Calculations on monoclinic Ag₂PtBr₈ [No. 12] with r2SCAN+rVV10 shifted to the HSE06 gap yield a nb(589 nm) of 2.35, a refractive index n at 32° from [100] (λ = 589 nm) of 2.57 and a refractive index at 55° from [001] at a wavelength of 589 nm of 4.87.
With r2SCAN shifted to the HSE06 gap, we obtain for orthorhombic AuScO₃ [No. 65] a refractive index for 589 nm light polarised parallel to the a-axis of 2.21, a nb(589 nm) of 2.78 and a refractive index along the c axis at 589 nm of 2.63.
Calculations on triclinic C₁₈H₁₆BrFO₂ [No. 1] with r2SCAN+rVV10 shifted to the HSE06 gap yield a principal refractive index at 589 nm (10° from b) of 1.67, a refractive index at 41° from [001] at a wavelength of 589 nm of 1.79 and a refractive index n at 47° from [100] (λ = 589 nm) of 1.82.
Calculations on triclinic PaSe₄Br₆ [No. 2] with r2SCAN+rVV10 shifted to the HSE06 gap yield a refractive index at 42° from [001] at a wavelength of 589 nm of 1.93, a refractive index n at 38° from [100] (λ = 589 nm) of 2.44 and a principal refractive index at 589 nm (39° from b) of 2.55.
Calculations on monoclinic RbInF₄·2H₂O [No. 15] with r2SCAN shifted to the HSE06 gap yield a nb(589 nm) of 1.44, a RI at 589 nm (close to the ab-plane normal) of 1.44 and a refractive index n at 8° from [100] (λ = 589 nm) of 1.46.
With r2SCAN shifted to the HSE06 gap, we obtain for Cs2Am(AsO4)2 [I41/amd] a refractive index at 589 nm (E ⊥ c) of 2.06 and a refractive index along the c axis at 589 nm of 2.59.
With r2SCAN shifted to the HSE06 gap, we obtain for orthorhombic LuYS₃ [No. 63] a refractive index for 589 nm light polarised parallel to the a-axis of 2.80, a nb(589 nm) of 2.71 and a refractive index along the c axis at 589 nm of 2.68.
Calculations on triclinic C₇H₁₄ClNO₆ [No. 2] with r2SCAN+rVV10 shifted to the HSE06 gap yield a refractive index n at 41° from [100] (λ = 589 nm) of 1.54, a principal refractive index at 589 nm (46° from b) of 1.62 and a principal refractive index at 589 nm (51° from b) of 1.64.
Calculations on rhombohedral KTl₂VCl₆ [No. 148] with r2SCAN+U+rVV10 shifted to the HSE06 gap yield a refractive index at 589 nm (E ⊥ c) of 1.91 and a refractive index along the c axis at 589 nm of 1.93.
With r2SCAN+rVV10 shifted to the HSE06 gap, we obtain for monoclinic C₄H₈N₁₀O₄ [No. 14] a refractive index n at 29° from [100] (λ = 589 nm) of 1.44, a nb(589 nm) of 1.77 and a refractive index at 19° from [001] at a wavelength of 589 nm of 1.80.
Calculations on hexagonal NaTaO₂ [No. 194] with r2SCAN shifted to the HSE06 gap yield a refractive index at 589 nm (E ⊥ c) of 3.19 and a refractive index along the c axis at 589 nm of 2.06.
With r2SCAN shifted to the HSE06 gap, we obtain for Nb2Ir2InBi [I-42d] a refractive index at 589 nm (E ⊥ c) of 6.08 and a refractive index along the c axis at 589 nm of 6.30.
With r2SCAN+rVV10 shifted to the HSE06 gap, we obtain for monoclinic C₃H₉ClN₂O₂ [No. 4] an index of refraction at 589 nm for light polarized perpendicular to the ab-plane of 1.57, a refractive index for 589 nm light polarised parallel to the a-axis of 1.63 and a nb(589 nm) of 1.64.
Calculations on orthorhombic BaS₂ [No. 71] with r2SCAN+rVV10 shifted to the HSE06 gap yield a refractive index for 589 nm light polarised parallel to the a-axis of 2.42, a nb(589 nm) of 2.08 and a refractive index along the c axis at 589 nm of 2.07.
Calculations on trigonal Ba₂(BO₃)Cl [No. 164] with r2SCAN shifted to the HSE06 gap yield a refractive index at 589 nm (E ⊥ c) of 1.75 and a refractive index along the c axis at 589 nm of 1.71.
Calculations on orthorhombic CsK₂TeCl [No. 63] with r2SCAN+rVV10 shifted to the HSE06 gap yield a refractive index for 589 nm light polarised parallel to the a-axis of 1.86, a nb(589 nm) of 1.90 and a refractive index along the c axis at 589 nm of 1.87.
With r2SCAN+U shifted to the HSE06 gap, we obtain for V3O4F2 [P21] a refractive index at 22° from [001] at a wavelength of 589 nm of 2.54, a nb(589 nm) of 2.86 and a refractive index n at 25° from [100] (λ = 589 nm) of 3.23.
Calculations on monoclinic Tl₃DyBi₂Se₆ [No. 12] with r2SCAN+rVV10 shifted to the HSE06 gap yield a nb(589 nm) of 4.46, an index of refraction at 589 nm approximately perpendicular to the bc-plane of 4.49 and a refractive index at 3° from [001] at a wavelength of 589 nm of 4.69.
Calculations on monoclinic Li₆Fe₅O₁₂ [No. 5] with r2SCAN+U shifted to the HSE06 gap yield a refractive index n at 19° from [100] (λ = 589 nm) of 2.48, a nb(589 nm) of 3.06 and a refractive index at 11° from [001] at a wavelength of 589 nm of 3.86.
With r2SCAN+rVV10 shifted to the HSE06 gap, we obtain for tetragonal K₂NaSbSe₄ [No. 121] a refractive index at 589 nm (E ⊥ c) of 2.42 and a refractive index along the c axis at 589 nm of 2.52.
With r2SCAN shifted to the HSE06 gap, we obtain for orthorhombic AgN₃O₄ [No. 61] a refractive index for 589 nm light polarised parallel to the a-axis of 1.61, a nb(589 nm) of 2.01 and a refractive index along the c axis at 589 nm of 2.10.
Calculations on monoclinic Tl₃AgNp₂S₆ [No. 12] with r2SCAN+rVV10 shifted to the HSE06 gap yield a refractive index at 10° from [001] at a wavelength of 589 nm of 3.11, a principal refractive index at 589 nm (7° from b) of 3.19 and an index of refraction at 589 nm approximately perpendicular to the bc-plane of 3.21.
With r2SCAN+rVV10 shifted to the HSE06 gap, we obtain for rhombohedral KNa₂NpCl₆ [No. 146] a refractive index at 589 nm (E ⊥ c) of 1.63 and a refractive index along the c axis at 589 nm of 1.65.
With r2SCAN shifted to the HSE06 gap, we obtain for monoclinic Ca₂YNpN₄ [No. 10] a refractive index at 30° from [001] at a wavelength of 589 nm of 2.62, a refractive index n at 12° from [100] (λ = 589 nm) of 2.90 and a nb(589 nm) of 3.03.
With r2SCAN shifted to the HSE06 gap, we obtain for rhombohedral Bi₂ZnPdO₆ [No. 146] a refractive index at 589 nm (E ⊥ c) of 3.22 and a refractive index along the c axis at 589 nm of 3.01.
With r2SCAN+U+rVV10 shifted to the HSE06 gap, we obtain for monoclinic FrTiCl₃ [No. 12] a refractive index for 589 nm light polarised parallel to the a-axis of 1.80, a nb(589 nm) of 1.81 and a refractive index along the c axis at 589 nm of 2.03.
With r2SCAN+rVV10 shifted to the HSE06 gap, we obtain for C9H10N2O5 [P-1] a principal refractive index at 589 nm (37° from b) of 1.53, a principal refractive index at 589 nm (53° from b) of 1.82 and a refractive index n at 48° from [100] (λ = 589 nm) of 1.85.
Calculations on orthorhombic Ba₂YF₇ [No. 62] with r2SCAN shifted to the HSE06 gap yield a refractive index for 589 nm light polarised parallel to the a-axis of 1.46, a nb(589 nm) of 1.45 and a refractive index along the c axis at 589 nm of 1.47.
With r2SCAN shifted to the HSE06 gap, we obtain for orthorhombic PbC₄N₆ [No. 62] a refractive index for 589 nm light polarised parallel to the a-axis of 2.36, a nb(589 nm) of 1.70 and a refractive index along the c axis at 589 nm of 1.93.
Calculations on Rb3Bi2ScS6 [C2/m] with r2SCAN+rVV10 shifted to the HSE06 gap yield an index of refraction at 589 nm for light polarized perpendicular to the ab-plane of 2.56, a refractive index for 589 nm light polarised parallel to the a-axis of 2.98 and a nb(589 nm) of 2.98.
With r2SCAN+U shifted to the HSE06 gap, we obtain for monoclinic Ac₂ScVO₆ [No. 14] a refractive index at 45° from [001] at a wavelength of 589 nm of 2.09, a nb(589 nm) of 2.13 and a refractive index n at 11° from [100] (λ = 589 nm) of 2.15.
With r2SCAN shifted to the HSE06 gap, we obtain for orthorhombic ScVRh₂Sb₂ [No. 31] a refractive index for 589 nm light polarised parallel to the a-axis of 5.47, a nb(589 nm) of 5.35 and a refractive index along the c axis at 589 nm of 5.42.